DFT results

cubic TaMo [Fd$\bar{3}$m], lattice fixed to that of WMo / r²SCAN / density of electronic states g(E) within roughly 0.2 eV on either side of the Fermi level 0.641 states/eV per atom / G$_{Hill}$ 86.04 GPa / aggregate Young's modulus Y (VRH) 235.1 GPa / elastic modulus C$_{11}$ 451.7 GPa / elastic modulus C$_{12}$ 213.7 GPa / elastic modulus C$_{44}$ 69.11 GPa
cubic HfNi$_4$Zn [F$\bar{4}$3m] / r²SCAN / mass per unit volume 10.66 g cm⁻³ / avg. NN distance r$_{NN}$ 2.488 angstrom / unit-cell parameter a 6.682 angstrom / average Ni-site bond length (6 nearest neighbors) 2.362 angstrom
orthorhombic RbNa$_5$As$_2$ [Immm], (010)-plane biaxial strain: +1% / HSE06 / largest Rb–ligand distance in the first coordination shell 3.889 angstrom / out-of-plane strain normal to (010) -0.327 %
tetragonal Zr$_5$Cu$_3$ [P4/mmm], (001)-plane biaxial strain: +1% / LAK / calculated band gap 0.0 eV
orthorhombic MgLa$_3$O [Pmmm] / HISS (remark: without LO-TO splitting) / highest optical phonon frequency at Γ 306 1/cm
tetragonal RbLiHgTe$_2$ [I$\bar{4}$m2] / PBEsol / enthalpy of formation -0.8 eV/atom
monoclinic Cu$_4$MnSi$_2$S$_7$ [C2] / MACE-MPA-0 (machine-learned potential) / lowest zone-centre optic mode frequency (negative when imaginary) 68.61 1/cm
hexagonal TiPt$_2$CoGe$_2$ [P$\bar{6}$m2], at a pressure of 9 GPa / PBEsol / unit-cell parameter a 4.245 angstrom / lattice parameter c 5.231 angstrom / mass per unit volume 13.06 g cm⁻³ / avg. NN distance r$_{NN}$ 2.503 angstrom / minimum first-shell distance around Co 2.451 angstrom / largest Co–ligand distance in the first coordination shell 2.776 angstrom